First-principles data

With HLE16, we obtain for In_As⁰ (site 2 of 3) in InAl4As3Sb2 (space group Cm) (supercell of 30 atoms) (remark: doubtful) a net spin moment of the cell of 2.001 μB.
Calculations on N substituting for O (next to 2 Zr) in Pb2ZrTiO6 (space group Cm) (1 in 18) with r2SCAN yield a net spin moment of the cell of 1 μB and a largest spin moment on one atom of 0.686 μB.
With mTASK, we obtain for As_O (next to 2 Ti) in orthorhombic perovskite BaTiO3 (site fraction 1/24) a net spin moment of the cell of 1 μB and a largest spin moment on one atom of 0.410 μB.
Calculations on Hg substituting for Ga (site 1 of 2) in monoclinic Ga2S3 (space group Cc) (1 in 16) with r2SCAN+rVV10 yield a net spin moment of the cell of 1 μB and a largest spin moment on one atom of 0.351 μB.
Calculations on Se substituting for In in InNbO4 (space group P2/c) (1 in 4) with AK13 yield a net spin moment of the cell of 1.001 μB and a largest spin moment on one atom of 0.545 μB.
Calculations on Bi_Te in a sheet of Te2SeO7 (site fraction 1/8) with mBEEF yield a net spin moment of the cell of 1 μB and a largest spin moment on one atom of 0.179 μB.
Calculations on O_i⁰ in KAgCO3 (space group Pcca) (supercell of 24 atoms) with PBEsol yield a net spin moment of the cell of 1.995 μB and a largest spin moment on one atom of 0.616 μB.
With PBEsol, we obtain for Ta substituting for Sn in chalcopyrite ZnSnP2 (space group I-42d) (1 in 8) a net spin moment of the cell of 0.926 μB and a largest spin moment on one atom of 0.418 μB.
Calculations on As_B⁰ (site 2 of 4) in Ga2B4As3Sb3 (space group P3m1) (supercell of 36 atoms) with HSE06 (remark: doubtful) yield a net spin moment of the cell of 0.000 μB.
With PBEsol, we obtain for Si_Pd in L12 FePd3 (space group Pm-3m) (site fraction 1/24) (remark: doubtful) a net spin moment of the cell of 32.91 μB.
Calculations on Ni_Pb in rock-salt PbTe (site fraction 1/16) with PBEsol yield a net spin moment of the cell of 2 μB and a largest spin moment on one atom of 0.997 μB.
With r2SCAN, we obtain for Na substituting for In in Ni3In (space group P63/mmc) (1 in 6) (remark: doubtful) a net spin moment of the cell of 5.884 μB.